PdNiGe2 in Pmn21, (100) surface, 7.0 Å film by MACE-MPA-0 (machine-learned potential) -> specific surface energy 1.15 J m-2
GeSi3 in P-6m2, P substituting for Si (site 3 of 3), 16.7% P by r2SCAN -> cell parameter a 3.909 angstrom, unit-cell parameter c 12.45 angstrom, mean dopant-site bond length (CN = 4) 2.353 angstrom, relative change in volume per atom -0.488 %
Ga4 S1 Se2 Te1 in P3m1, no. 156, sulfur-site bromine, 1 out of 4 by PBE+D3(BJ) (remark: doubtful) -> cell spin magnetic moment 0.115 Bohr magnetons, largest on-site spin moment 0.006 Bohr magnetons
(110) zinc-blende SnC surface, H-passivated thin film, t = 3.6 Å by r2SCAN -> ionisation energy 5.14 eV
MgCN2 in C2/m by HSE06 -> calculated energy gap 5.00 eV
O8 Sc4 Sn1 in C2/m, no. 12, neutral vacant oxygen site (next to 2 Sc and 1 Sn), calculated in a cell of 26 atoms by PBEsol -> mean radial displacement of the defect's first coordination shell (positive outward) -0.015 angstrom, greatest distance moved by any host atom 0.270 angstrom
Co1 Ni3 Si4 in R3, no. 146, silicon-site aluminum (next to 1 Co, 6 Ni and 6 Si), with 6.25% aluminum by r2SCAN (remark: doubtful: the average over energy may be far from the value at the Fermi level itself, and can even change the other way) -> density of states N(E) averaged over approximately E_F ± 0.4 eV 0.277 states/eV per atom
Al1 Ga3 P4 in P-43m, no. 215 by PBEsol+D3 -> maximum phonon frequency at Γ (simulation cell) 436.7 cm^-1, excess enthalpy over a mechanical mixture of F-43m GaP and F-43m AlP 2.154 meV/atom
Ge1 Hf1 O8 Ti1 Zr1 in I-4, no. 82 by r2SCAN+D3(BJ)-ATM (remark: doubtful) -> effective mass of electrons 6.69 m0
InTaO2S2 in Cmmm, (100) surface, 13.5 Å film by PBE -> ionisation energy 7.10 eV
Ag3 In2 Ni1 in Pm, no. 6 by PBEsol -> volume 17.0 Å³ per atom
KAuF4 in I4/mcm, neutral Au-on-K antisite, 24-atom cell, from the pure elements by optB88-vdW (remark: doubtful: it includes the strain energy of another functional's geometry) -> defect formation energy 6.28 eV
Ge5 Si6 Sn1 in P31m, no. 157 by PBE0 (remark: doubtful: it includes the strain energy of another functional's geometry) -> excess enthalpy over a mechanical mixture of P-6m2 SiGe and P-6m2 SiSn 12.18 meV/atom
Be2 I1 P1 in R3m, no. 160, nanosheet, thickness 1 layer by PBE+D3(BJ) (remark: doubtful) -> ionisation energy 5.24 eV
(11-20) C4 Si3 Ti1 surface in P3m1, no. 156, thickness t = 7.8 Å by HSE06 -> ionisation energy 5.31 eV
Ge2 Mo1 Si2 W1 in Amm2, no. 38, tungsten-site hafnium, with 16.7% hafnium by PBE -> density of states N(E) averaged over approximately E_F ± 0.4 eV 0.259 states/eV per atom
C1 N1 Sc2 in P4/mmm, no. 123 by r2SCAN -> E_f -1.22 eV per atom
Be10ZnCdO12 in P1 by optB88-vdW (remark: doubtful: the cell isn't fully relaxed) -> hole effective mass m_h* harmonically averaged over directions 1.753 m0
O4 Si1 Sn1 in C2221, no. 20 by r2SCAN+D3(BJ) -> calculated direct band gap 3.666 eV
Bi5 Ga6 Sb1 in Pmm2, no. 25, neutral vacant gallium site (site 2 of 4), supercell size: 24 atoms, reference: pure elements by LDA (remark: doubtful: it includes the strain energy of another functional's geometry) -> defect formation energy 1.44 eV
(010) S2 Se1 Te1 Zn4 surface in Cm, no. 8, thickness t = 10.1 Å by Stillinger-Weber (force field) -> specific surface energy 0.93 J m-2
Pt1 Se4 Sn1 in C2/m, no. 12 by vdW-DF -> volume 27.8 Å³ per atom
MgCd5O6 in Cm by PBE -> volume 16.0 Å³ per atom
Mg1 O2 Zn1 in P4/mmm, no. 123, magnesium-site indium, 1 out of 8 by PBEsol -> energy of substitution 4.38 eV